formula & system & functional & remark & result \\
\hline
post-reactive complex in the gas-phase abstraction reaction of H atoms with VOCl3 to give VOCl2 and HCl & doublet & PW6B95-D3(BJ)//ωB97X-D3(BJ) & not checked against measurements & 298 K enthalpy referenced to the isolated reactants -180.5 kJ mol⁻¹ \\
GeBr4 adsorbed on the α-cristobalite SiO2 (101) surface (4.9 single silanols nm⁻²) & coverage 0.61 per nm², intact & RPBE-D3//r²SCAN+rVV10 & the same calculation in r2SCAN+rVV10 missed its lab check & adsorbate binding energy E_b (more negative = stronger binding) -0.48 eV \\
an isolated pair of neutral K and Ti atoms & lowest electronic state found, relative to the separate atoms & scalar-relativistic PBE0 & not checked against measurements & energy relative to the separated atoms at R = 1.1 Å 56.95 eV; energy relative to the separated atoms at R = 1.2 Å 38.91 eV; energy relative to the separated atoms at R = 1.3 Å 26.75 eV; energy relative to the separated atoms at R = 1.4 Å 18.33 eV; energy relative to the separated atoms at R = 1.5 Å 12.49 eV; energy relative to the separated atoms at R = 1.6 Å 8.473 eV \\
bare W(110) & ordered monolayer of the sulfonic acid C4H10O3S (R-SO3H → RSO3* + ½ H2, R = butyl), 4.04 molecules per nm², 2 per cell & rev-vdW-DF2 & - & total number of gauche linkages in the tails 0 per cell; mean number of adsorbate–substrate bonds 3 per molecule; average O–W bond length (molecule–surface) 2.25 angstrom \\
transition state for the protolysis reaction TiF4 + (CH3)2NNH2 → Ti(CH3N(CH3)NH)F3 + HF in the gas phase & singlet path & ωB97X-D3(BJ) & - & breaking titanium–fluorine bond distance 2.30 angstrom; Mayer bond order of the scissile titanium–fluorine bond 0.32; breaking hydrogen–nitrogen bond distance 1.39 angstrom; Mayer bond order of the scissile hydrogen–nitrogen bond 0.29; interatomic distance R(Ti-N) of the incipient bond 2.02 angstrom; Mayer bond order of the forming Ti-N bond 1.06 \\
surface step CH3N(CH3)CH2C(CH3)(O)O* + O* → CH3N(CH2)CH2C(CH3)(O)O* + OH* on the (111) face of copper & - & harmonic transition-state theory on r²SCAN+rVV10//rev-vdW-DF2 & the same calculation in rev-vdW-DF2 missed its lab check on barriers & log10 of the site-normalized forward rate constant in s⁻¹ at unit coverages, 200 °C 3.1; log10 of the site-normalized forward rate constant in s⁻¹ at unit coverages, 300 °C 5.0; log10 of the site-normalized forward rate constant in s⁻¹ at unit coverages, 400 °C 6.4; log10 of the reverse rate coefficient in s⁻¹ per surface site at 300 °C, for unit coverages of the reacting species 4.5 \\
gas-phase reaction Sc(OMe)3 → ScH(OMe)2 + HCHO & - & r²SCAN-D4//PBE0-D3(BJ) & not checked against measurements & reaction enthalpy change, ΔH_rxn (298 K) 277.3 kJ mol⁻¹ \\
bare Co(0001) & MoCl5 adsorbed on a full inhibitor layer of aniline (bound by aniline → C6H6N* + ½ H2; 2.0 per nm²), less one molecule per cell,, 1.47 nm² cell & transition-state theory on optB88-vdW//r²SCAN+rVV10 & not checked against measurements; its electronic state is in doubt; with estimated vibrations & Arrhenius activation energy E_a,des for desorption of the intact molecule, T = 400 °C 4.03 eV; log10 of the molecular desorption rate constant in s⁻¹ at 250 °C -21.0; log10 of the molecular desorption rate constant in s⁻¹ at 400 °C -12.3; log10 of the molecular desorption rate constant in s⁻¹ at 550 °C -6.8 \\
single Ir atom on freestanding single-vacancy (SV) graphene, one C atom removed & where it lands & r²SCAN+rVV10 & - & Bader charge on the Ir atom 0.43 e; Hirshfeld magnetic moment of Ir 0.47 μB; net spin magnetization 1 μB; nearest-neighbour Ir–C distance 1.88 angstrom \\
gas-phase dissociative electron attachment e⁻ + GaH2(SiMe3) → GaH2⁻ + SiMe3 & - & r²SCAN-D4//ωB97X-D3(BJ) & not checked against measurements & reaction threshold energy from thermochemistry at 0 K 1.66 eV \\
gaseous Mo(NtBu)2H & name: bis(tert-butylimido)hydridomolybdenum & binary-encounter-Bethe (BEB) theory on Hartree-Fock orbitals with an ωB97M-V threshold & not checked against measurements; Hartree-Fock's electronic state may differ from DFT's & total EI cross section (8 eV) 0.133 Å²; total EI cross section (10 eV) 0.503 Å²; total EI cross section (12 eV) 1.21 Å²; total EI cross section (15 eV) 3.60 Å²; total EI cross section (20 eV) 9.98 Å²; total EI cross section (30 eV) 19.5 Å² \\
gaseous Ti(GeH3)Cl3⁺ & doublet, rearranged, cation of: trichloro(germyl)titanium & ωB97X-D3(BJ) & - & charge on the Ti atom from Hirshfeld population analysis (HPA) 0.63 e; algebraically smallest Hirshfeld charge of an individual chlorine atom -0.07 e; highest net charge on an individual chlorine atom from Hirshfeld population analysis 0.03 e; Hirshfeld ρ_s(Ti) 0.98; least positive Hirshfeld spin population of any chlorine atom -0.01; highest Hirshfeld spin population among the chlorine atoms 0.02 \\